Calculated properties

Compound & Symmetry & Case & Functional & Remark & Result \\
\hline
InMgCa & P-62m & (10-10) surface, 6.9 Å film & vdW-DF2 & doubtful & near-Fermi-level density of states (DOS, window half-width ≈ 0.2 eV) 0.835 states/eV per atom \\
InY5Te4 & - & slab model of the (001) surface, about 9 Å thick (on the ordered crystal's own axes), with Tl for the outermost In & HSE06 hybrid DFT & - & near-Fermi-level density of states (DOS, window half-width ≈ 0.2 eV) 0.319 states/eV per atom \\
ZnZrHfMg & P4mm & - & r2SCAN meta-GGA & - & near-Fermi-level density of states (DOS, window half-width ≈ 0.2 eV) 0.736 states/eV per atom; mean Fermi velocity ⟨v_F⟩ 3.483 10⁵ m/s \\
Pd3Mo & R-3m & (10-10) surface, 7.9 Å film & HSE06 hybrid DFT & - & near-Fermi-level density of states (DOS, window half-width ≈ 0.2 eV) 0.663 states/eV per atom \\
Zn4Ag & I4/mmm & (101) surface, 8.2 Å film & HSE06 hybrid DFT & - & near-Fermi-level density of states (DOS, window half-width ≈ 0.2 eV) 0.293 states/eV per atom \\
NbWMo4 & Cmm2 & (100) surface, 4.7 Å film & HISS & - & near-Fermi-level density of states (DOS, window half-width ≈ 0.2 eV) 0.775 states/eV per atom \\
Hf3Ir3GaGe2 & P-62m & (10-10) surface, 22.5 Å film & HSE06 hybrid DFT & - & near-Fermi-level density of states (DOS, window half-width ≈ 0.2 eV) 0.327 states/eV per atom \\
L12 Pt3In & Pm-3m & (311) surface, 6.0 Å film & SG4 & - & near-Fermi-level density of states (DOS, window half-width ≈ 0.2 eV) 0.873 states/eV per atom \\
Pt4Rh3Cr2 & C2/m & (100) surface, 8.1 Å film & r2SCAN meta-GGA & not the ground state; doubtful & near-Fermi-level density of states (DOS, window half-width ≈ 0.2 eV) 1.038 states/eV per atom; spin polarization near the Fermi level 47.22 %; highest spin magnetic moment among all atomic sites 3.447 Bohr magnetons \\
Sn2Nb & I4/mcm & (101) surface, 10.8 Å film & DFT (PBEsol) & - & near-Fermi-level density of states (DOS, window half-width ≈ 0.2 eV) 0.675 states/eV per atom \\
AuFe2Zr3 & - & slab model of the (101) surface, about 9 Å thick (on the ordered crystal's own axes), with Ru for the outermost Fe & HSE06 hybrid DFT & - & near-Fermi-level density of states (DOS, window half-width ≈ 0.2 eV) 0.460 states/eV per atom; spin polarization near the Fermi level 5.06 %; highest spin magnetic moment among all atomic sites 2.579 Bohr magnetons \\
In3Rh2La3 & C2/m & - & HSEsol & - & near-Fermi-level density of states (DOS, window half-width ≈ 0.2 eV) 0.401 states/eV per atom \\
VTi4Ge3 & I4/mcm & (101) surface, 4.4 Å film & DFT-LDA & - & near-Fermi-level density of states (DOS, window half-width ≈ 0.2 eV) 1.217 states/eV per atom \\
InAg4Au & Cmmm & (100) surface, 8.2 Å film & DFT (PBEsol) & doubtful & near-Fermi-level density of states (DOS, window half-width ≈ 0.2 eV) 0.332 states/eV per atom \\
Nb2HfB4 & Immm & (100) surface, 7.9 Å film & HSE06 hybrid DFT & - & near-Fermi-level density of states (DOS, window half-width ≈ 0.2 eV) 0.213 states/eV per atom \\
LaCaS2 & P4/mmm & (110) surface, 17.2 Å film & DFT (PBEsol) & - & near-Fermi-level density of states (DOS, window half-width ≈ 0.2 eV) 0.308 states/eV per atom \\